First-principles data

Compound	Space group	Theory	Result	observed
monoclinic sodium antimony disulfide	-	G0W0@r2SCAN (with r2SCAN's spin-orbit coupling added)	calculated least direct gap by G0W0 with spin-orbit coupling 1.72 eV; calculated excess of the least direct gap over the band gap by G0W0 with spin-orbit coupling 0.00 eV	-
AlSiCN	No. 156	HSE06	calculated least direct gap 5.36 eV	-
AuNa₃S₂	No. 167	PBE	density 3.80 g/cm³; energy above competing phases -29 meV/atom; cohesive energy 2.99 eV/atom	-
ZnMgCa	No. 62	PBE	bulk modulus 35 GPa	-
MnCsTe₂	No. 119	r2SCAN	magnetic moment 1.00 μB per atom	-
RbNiWCl6	P-6m2	r2SCAN+U+rVV10	calculated band gap 2.88 eV	-
UPbAgCl₆	No. 147	r2SCAN+rVV10	magnetic moment 0.00 μB per atom	-
FeAsO₄ (ferric arsenate)	No. 31	r2SCAN+U	density 4.85 g/cm³	FeAsO4 (monoclinic, P21/c): density 4.32 g/cm³ (single crystal, specific gravity)